{"compound": "orthorhombic LaMg5Ga2", "space_group": "No. 71", "system": "(103)-oriented surface", "method": "r²SCAN+rVV10", "E_vac − E_F [eV]": 4.01}
{"compound": "Sc6SbS5", "space_group": "C2/m", "system": "(131) surface", "method": "r2SCAN", "E_vac − E_F [eV]": 3.07}
{"compound": "orthorhombic NdTeSe2", "space_group": "No. 63", "system": "(010)-oriented surface", "method": "r²SCAN+rVV10", "E_vac − E_F [eV]": 5.07}
{"compound": "hexagonal TiIrZn", "space_group": "No. 194", "system": "(11-23)-oriented surface", "method": "r2SCAN", "E_vac − E_F [eV]": 4.02}
{"compound": "SrAl12", "space_group": "I4/mmm", "system": "(001) surface", "method": "r2SCAN", "E_vac − E_F [eV]": 3.98}
{"compound": "hexagonal Y3In", "space_group": "No. 194", "system": "(10-11)-oriented surface", "method": "PBEsol", "E_vac − E_F [eV]": 3.09}
{"compound": "tetragonal HfCuGe2", "space_group": "No. 129", "system": "(111)-oriented surface", "method": "r2SCAN", "E_vac − E_F [eV]": 4.57}
{"compound": "ErMn2Ge2", "space_group": "I4/mmm", "system": "(102) surface", "method": "r²SCAN+rVV10", "E_vac − E_F [eV]": 3.90}
{"compound": "Ca2Pt2Ge", "space_group": "C2/c", "system": "(11-1) surface", "method": "r2SCAN", "E_vac − E_F [eV]": 3.06}
{"compound": "Ag5Ga2", "space_group": "C2/c", "system": "(010) surface", "method": "r2SCAN", "E_vac − E_F [eV]": 4.43}
{"compound": "Y5Ge3C", "space_group": "P63/mcm", "system": "(11-20) surface", "method": "r²SCAN+rVV10", "E_vac − E_F [eV]": 4.01}
{"compound": "YPt5Si", "space_group": "P4/mmm", "system": "(001) surface", "method": "r2SCAN", "E_vac − E_F [eV]": 5.16}
{"compound": "orthorhombic Ti4CN2", "space_group": "No. 63", "system": "(130)-oriented surface", "method": "r2SCAN", "E_vac − E_F [eV]": 3.38}
{"compound": "tetragonal YbSi3", "space_group": "No. 139", "system": "(100)-oriented surface", "method": "r2SCAN", "E_vac − E_F [eV]": 4.26}
{"compound": "tetragonal Cu3Au4Al", "space_group": "No. 139", "system": "(114)-oriented surface", "method": "r2SCAN", "E_vac − E_F [eV]": 4.92}
{"compound": "tetragonal AgAu5Ge", "space_group": "No. 123", "system": "(001)-oriented surface", "method": "r2SCAN", "E_vac − E_F [eV]": 4.96}